Simulation summary

- monoclinic MgY2Zn3Cd in Cm: PET-MAD-S 1.6 (machine-learned potential) Hill shear modulus 29.58 GPa, E_VRH 76.44 GPa, max. Γ phonon freq. (computed cell) 267.8 cm-1, mixing enthalpy with respect to C2/m MgY2Zn4 and C2/m MgY2Cd4 18.23 meV per atom, ν (Hill average) 0.292, polycrystalline P-wave velocity 4.170 km/s